Computed values

According to DFT (r2SCAN), Sc3B4 in Immm has a magnetisation of 0.12 T and a spin polarisation at Fermi level of 42 %.

According to DFT (r2SCAN), MgZr3Rh2 in P4mm has a magnetisation of 0.10 T and a spin polarisation at Fermi level of 2 %.

At the DFT (r2SCAN) level, FeNiPt2 in P4/mmm shows a magnetisation of 1.11 T and a spin polarisation at Fermi level of -52 %.

At the DFT (r2SCAN) level, Cs3RbZn2F9 in P-3m1 shows a magnetisation of 0.044 T and a spin polarisation at Fermi level of -100 %.

At the r2SCAN+U level, Mn2P3O10 in P21/m shows a magnetisation of 0.59 T.

At the DFT (r2SCAN) level, U6Fe16Si7C in Fm-3m shows a magnetisation of 0.61 T and a spin polarisation at Fermi level of -36 %.

According to DFT (r2SCAN), VPd2Pt4 in C2/m has a magnetisation of 0.12 T and a spin polarisation at Fermi level of 41 %.

At the DFT (r2SCAN) level, Sc3ZnC2 in P63/mmc shows a magnetisation of 0.038 T and a spin polarisation at Fermi level of 69 %.

According to r2SCAN+U, Li6FeV3(PO4)6 in P1 has a magnetisation of 0.026 T.

According to r2SCAN+rVV10, TlSrPuCl6 in P-31c has a magnetisation of 0.19 T.

According to r2SCAN+rVV10, Rb3Ac3UTe8 in R-3m has a magnetisation of 0.035 T.

At the DFT (r2SCAN) level, YZn in Cmcm shows a magnetisation of 0.091 T and a spin polarisation at Fermi level of 30 %.

At the r2SCAN+U level, Ra2MnUO6 in Fm-3m shows a magnetisation of 0.37 T.

According to DFT (r2SCAN), Cr2Ni9Al in P4/mmm has a magnetisation of 0.31 T and a spin polarisation at Fermi level of 89 %.

At the r2SCAN+U level, Mn7FeO10Cl3 in Fm-3m shows a magnetisation of 0.78 T.

At the DFT (r2SCAN) level, Ni8Sn in I4/mmm shows a magnetisation of 0.47 T and a spin polarisation at Fermi level of -60 %.

According to DFT (r2SCAN), Sc4AuC2Sb in P-6m2 has a magnetisation of 0.058 T and a spin polarisation at Fermi level of 17 %.

According to r2SCAN+U, Li6V5O12 in P1 has a magnetisation of 0.40 T.

At the r2SCAN+rVV10 level, C6H12ClCuNO5 in Cc shows a magnetisation of 0.053 T.

At the DFT (r2SCAN) level, VPd14Pt in P4/mmm shows a magnetisation of 0.093 T and a spin polarisation at Fermi level of -52 %.

At the DFT (r2SCAN) level, Ti12In3Ga in P4/mmm shows a magnetisation of 0.72 T and a spin polarisation at Fermi level of 20 %.

According to DFT (r2SCAN), Ti2MnFeIr2Al2 in P-4m2 has a magnetisation of 0.22 T and a spin polarisation at Fermi level of -26 %.

According to DFT (r2SCAN), V12FeGa3 in Pmmm has a magnetisation of 0.12 T and a spin polarisation at Fermi level of -12 %.

According to DFT (r2SCAN), Am(HF)(BF4)2F in P21/m has a magnetisation of 0.41 T.